Computed values

r²SCAN gives CrO (space group P4_2/mmc, #131) (transition: Néel) a magnetic energy difference E_disordered − E_ordered of 143 meV per spin, a fraction of the local moment magnitude retained in the spin-disordered state of 101 % and a pressure of the spin-disordered paramagnetic state relative to the magnetically ordered state of 2.2 GPa. r²SCAN gives Ni7O8 (space group Fm-3m, #225) (transition: Néel) a magnetic energy difference E_disordered − E_ordered of 87 meV per spin, a fraction of the local moment magnitude retained in the spin-disordered state of 103 % and a pressure of the spin-disordered paramagnetic state relative to the magnetically ordered state of 1.4 GPa.